{"formula": "uncovered β-Mo₂N (001) surface", "case": "ordered monolayer of the carboxylic acid C7H6O2 (R-COOH → RCOO* + ½ H2, R = phenyl), molecular coverage 3.69 nm⁻², 2 per periodic cell", "xc": "r2SCAN+rVV10 on rev-vdW-DF2 geometries", "remark": "not checked against measurements; r2SCAN+rVV10's magnetism here may be an artefact; the uncoated surface has a lower, rebuilt form", "grafting energy per molecule from the vapour onto the ungrafted surface (favourable when negative) [eV]": -2.95}
{"formula": "pristine Rh(111)", "case": "ordered monolayer of the carboxylic acid C8H8O2 (R-COOH → RCOO* + ½ H2, R = benzyl), molecular coverage 4.6 nm⁻², 2 per periodic cell", "xc": "rev-vdW-DF2", "remark": "not checked against measurements", "grafting energy per molecule from the vapour onto the ungrafted surface (favourable when negative) [eV]": -1.15, "area-normalized reaction energy with respect to the uncoated substrate and the vapor (negative values favorable) [eV/nm²]": -5.3, "surface work function prior to functionalisation [eV]": 5.46}
{"formula": "bare Al(111)", "case": "ordered monolayer of the carboxylic acid C12H24O3 (R-COOH → RCOO* + ½ H2, R = 11-hydroxyundecyl), 4.15 molecules per nm², 2 per cell", "xc": "BEEF-vdW on rev-vdW-DF2 geometries", "remark": "not checked against measurements; a thicker slab binds a little more weakly", "grafting energy per molecule from the vapour onto the ungrafted surface (favourable when negative) [eV]": -2.41}
{"formula": "pristine m-HfO₂(001)", "case": "ordered monolayer of the phosphonic acid C11H26NO3P (R-PO(OH)2 → RPO3H* + H*, R = 11-aminoundecyl, H* on a surface anion), molecular coverage 3.79 nm⁻², 1 per periodic cell", "xc": "BEEF-vdW on rev-vdW-DF2 geometries", "remark": "not checked against measurements; the surface may rebuild to a lower form", "grafting energy per molecule from the vapour onto the ungrafted surface (favourable when negative) [eV]": -3.32}
{"formula": "bare CoSi2(111), ending in a Si-Co-Si trilayer", "case": "ordered monolayer of the phosphonic acid C12H27O3P (R-PO(OH)2 → RPO3H* + ½ H2, R = dodecyl), molecular coverage 4.1 nm⁻², 2 per periodic cell", "xc": "BEEF-vdW on rev-vdW-DF2 geometries", "remark": "not checked against measurements; a proton has passed between the heads, so the equation gives their average form; includes a rearrangement of the surface", "grafting energy per molecule from the vapour onto the ungrafted surface (favourable when negative) [eV]": -2.47}
{"formula": "bare (100)-oriented TiC surface", "case": "ordered monolayer of the amine C4H11N (R-NH2 → RNH2*, R = butyl), molecular coverage 5.36 nm⁻², 1 per periodic cell", "xc": "rev-vdW-DF2", "remark": "not checked against measurements", "grafting energy per molecule from the vapour onto the ungrafted surface (favourable when negative) [eV]": -1.05, "area-normalized reaction energy with respect to the uncoated substrate and the vapor (negative values favorable) [eV/nm²]": -5.6, "surface work function prior to functionalisation [eV]": 4.69}
{"formula": "pristine m-ZrO₂(-111)", "case": "ordered monolayer of the phosphonic acid C11H25O4P (R-PO(OH)2 → RPO3H* + H*, R = 11-hydroxyundecyl, H* on a surface anion), molecular coverage 2.25 nm⁻², 1 per periodic cell", "xc": "BEEF-vdW on rev-vdW-DF2 geometries", "remark": "not checked against measurements; protons moved, so the layer isn't quite the equation's product", "grafting energy per molecule from the vapour onto the ungrafted surface (favourable when negative) [eV]": -3.43}
{"formula": "adsorbate-free rutile-type TiO₂(110)", "case": "ordered monolayer of the thiol C6H5F9S (R-SH → RS* + H*, R = 1H,1H,2H,2H-perfluorohexyl, H* on a surface anion), molecular coverage 2.61 nm⁻², 1 per periodic cell", "xc": "BEEF-vdW on rev-vdW-DF2 geometries", "remark": "not checked against measurements; sensitive to the slab's thickness", "grafting energy per molecule from the vapour onto the ungrafted surface (favourable when negative) [eV]": -0.94}